DFT results

- MgCdZnSe3 (space group P3m1): PET-OMAD-S (machine-learned potential) G$_{VRH}$ 17.27 GPa, E$_{Hill}$ 46.66 GPa, C$_{11}$ 79.25 GPa, C$_{12}$ 40.31 GPa, C$_{13}$ 35.00 GPa, C$_{33}$ 89.76 GPa
- InGaSe$_{2}$, 2D sheet: HSE06 theoretical band gap E$_{g}$ 2.28 eV